DFT results

The reaction O-H* + SiPh(OMe)3 → O-Si(OMe)3* + C6H6 (first ligand exchange) on amorphous SiO2 with 4.1 OH/nm² (1.45 nm² cell) was studied in r²SCAN+rVV10 (remark: not checked against measurements; one patch of a glass that a learned potential made), where its ΔE_ads before reaction (negative if bound) equals -1.46 eV, its reaction energy with both reactants and products at infinite separation equals -2.02 eV, its reaction energy for the lowest-energy site found, between separated reactants and separated products equals -2.08 eV, its energy of reaction from isolated reactants to adsorbed products, before any product desorbs equals -2.24 eV and its product desorption energy equals 0.22 eV.
Within r²SCAN+rVV10, the reaction CH3Cl(g) → CH3* + Cl* (dissociative adsorption; CH3 goes to the C atom and Cl to the Si atom) at an atom of a step's edge and a top atom bonded to it (bare Si and bare C) on otherwise H-covered 4H-SiC(000-1) with bilayer steps (2.62 nm² cell) (remark: not checked against measurements) is found to have a ΔE_ads before reaction (negative if bound) of -0.59 eV and a reaction energy from separated reactants to product of -4.08 eV.
Within HSE06-D3(BJ)//r²SCAN+rVV10, the ligand transfer Cl* + CH3COOH → CH3COO* + HCl, which hands CH3COO to a top Hf atom (originally bonded to 4 O and 3 Cl) on chlorinated monoclinic HfO2(-111), with 9.2 Cl per nm² (1.31 nm² cell) (remark: not checked against measurements; includes the strain of a crowded layer) is found to have an adsorption energy of the reactant in the initial state, negative when bound of -0.64 eV and an E_rxn for the most stable form of the surface found, isolated reactants to isolated products of -0.56 eV.
Within HSE06-D3(BJ)//r²SCAN+rVV10, the etch step (*Ge)(*Si)GeCl2 + HCl(g) → (*Si)GeCl3 + *GeH (HCl breaking the Ge-Ge back bond; once the site has reacted with 1 HCl) on Si0.5Ge0.5(100)-(2×1), with one Cl on each dimer atom (at the Ge that starts bonded to Cl at 2.17, Cl at 2.18, Si at 2.41 and Ge at 2.45 Å, whose 2.45 Å bond breaks, 1.22 nm² cell) (remark: not checked against measurements; includes the strain of a crowded layer; one random arrangement of the alloy) is found to have an energy of adsorption before reaction (negative = favourable) of -0.20 eV and a product energy relative to the separated reactants of 0.11 eV.
Within rev-vdW-DF2//r²SCAN+rVV10, the etch step (*Si)2(*SiF)Si• + IF5(g) → (*Si)2(*SiF)SiF + IF4(g) (the dangling bond taking F from IF5) on Si(100)-(2×1), with one F on each dimer atom (1.18 nm² cell) (remark: not checked against measurements) is found to have an adsorption energy of the reactant in the initial state, negative when bound of -0.46 eV, an energy of the separated products relative to the separated reactants of -1.87 eV, an energy of reaction from the isolated reactants to the adsorbed products, without desorption of -1.97 eV and an E_des of the gaseous product of 0.10 eV.
The reaction MoCl5 → MoCl4* + Cl* (dissociative adsorption) on pristine α-Al2O3(0001) (1.37 nm² cell) was studied in rev-vdW-DF2//r²SCAN+rVV10 (remark: not checked against measurements), where its ΔE_ads before reaction (negative if bound) equals -2.90 eV and its E_rxn at the most stable site found (product vs. separated reactants) equals -3.34 eV.
Within RPBE//r²SCAN+rVV10, the reaction Ge2H6(g) → GeH3* + GeH3* (dissociative adsorption; GeH3 goes to the Sn atom and GeH3 to the Ge atom) at the two atoms of one dimer (bare Ge and bare Sn) on 2×1-reconstructed Ge(001), otherwise H-terminated (2.56 nm² cell) (remark: not checked against measurements) is found to have a ΔE_ads before reaction (negative if bound) of 0.26 eV and an E_rxn at the most stable site found (product vs. separated reactants) of -0.97 eV.
Within r²SCAN+rVV10, the reaction Ge-H* + SiCl4 → Ge-SiCl3* + HCl (ligand exchange on a hydrogen-ended surface) on Ge(100)-(2×1)-H with singly H-terminated dimer atoms (1.28 nm² cell) (remark: not checked against measurements) is found to have a ΔE_ads before reaction (negative if bound) of -0.33 eV, a reaction energy with both reactants and products at infinite separation of 0.29 eV, an energy of reaction from isolated reactants to adsorbed products, before any product desorbs of 0.11 eV and a product desorption energy of 0.18 eV.
The reaction RuO4 → RuO3* + O* (dissociative adsorption) on clean copper (111) surface (0.88 nm² cell) was studied in rev-vdW-DF2//r²SCAN+rVV10 (remark: not checked against measurements), where its ΔE_ads before reaction (negative if bound) equals -2.58 eV and its E_rxn at the most stable site found (product vs. separated reactants) equals -2.12 eV.
Within RPBE//r²SCAN+rVV10, the etch step CF4(g) → CF3 (on 1 O) + F (on 2 In) (CF4 breaking its C-F bond) on clean bixbyite In2O3(111) surface (1.78 nm² cell) (remark: not checked against measurements) is found to have an energy of adsorption before reaction (negative = favourable) of 0.16 eV and a product energy relative to the separated reactants of -1.33 eV.
The etch step (*N)2(*NH)GeF + HCl(g) → (*N)2GeClF···*NH2 (HCl adding across the Ge-N back bond (to *NH); Ge in place of the reacting Si atom) on (0001)-oriented β-Si3N4 covered by NH2 and NH species at respective areal densities of 6.0 and 6.0 per nm² (1.50 nm² cell) was studied in HSE06-D3(BJ)//r²SCAN+rVV10 with a CCSD(T) cluster correction (remark: not checked against measurements; a proton is already shared or passed in the adsorbed state), where its energy of adsorption before reaction (negative = favourable) equals -0.83 eV.